TcCaO3 [Pnma] by r²SCAN -> E_form -2.43 eV atom⁻¹
ErOHSe [P21/m] by r2SCAN+rVV10 -> E_form -2.23 eV atom⁻¹
Al24FeB7N32 [P1] by r²SCAN -> ρ 3.27 g cm⁻³, E_hull (compound itself excluded from the hull) 204 meV/atom, cohesive energy (E_coh) 5.82 eV atom⁻¹
Ca3Ga3TaSi2O14 [P321] by r²SCAN -> maximum longitudinal piezoelectric stress coefficient 0.20 C/m2, d_33,max 2.7 pC/N, maximum longitudinal piezoelectric voltage coefficient 12.0 mV m/N, maximum shear-mode piezoelectric charge coefficient 38.3 pC/N, hydrostatic piezoelectric coefficient d_h 0.0 pC/N, max. k_t² 0.1 %
BiTbSe3 [R3m], v_{Se}⁰ defect, Se-rich by r2SCAN+rVV10 -> E_form 2.18 eV
Ca2TiO4 [I4/mmm] by HSE -> V/N 12.3 Å^3/atom
NiMgO2 [R-3m] by r2SCAN+U -> modulus of rigidity (G) 121 GPa, Young modulus 300 GPa
InGa3Sb4 [P-43m] by r2SCAN+rVV10 -> net magnetization 0.00 μB/atom
TcPbO3 [Fd-3m] by r²SCAN -> ρ 8.41 g cm⁻³, E_hull (compound itself excluded from the hull) 34 meV/atom, cohesive energy (E_coh) 4.98 eV atom⁻¹, DOS at the Fermi level 0.20 per eV per atom
NaLaTiO4 [Cmc21] by HSE -> calculated E_g^dir 3.74 eV, calculated band gap with SOC 3.74 eV, ρ 5.01 g cm⁻³, E_hull (compound itself excluded from the hull) 76 meV/atom
Y8C5(20-1) slab [C2/m] by r²SCAN (remark: on (20−1), next to Y) -> dissociation barrier of adsorbed NH3 (r2SCAN) 0.34 eV, r2SCAN energy of NH3 fragments coadsorbed on neighboring sites -3.32 eV, energy of the NH3 dissociation transition state with the r2SCAN functional -0.604 eV
FeB2O4 [P-1] by r2SCAN+U -> modulus of rigidity (G) 88 GPa, Young modulus 226 GPa
AuK5Cl4 [C2/m] by r2SCAN+rVV10 -> net magnetization 0.00 μB/atom
Pd2Te [Pnma] by r²SCAN -> compression modulus 79 GPa
ScBiS3(11-20) slab [R3c] by r2SCAN+rVV10 -> surface energy σ 0.76 J m⁻²
L21 InPd2Tm by r²SCAN -> E_form -0.92 eV atom⁻¹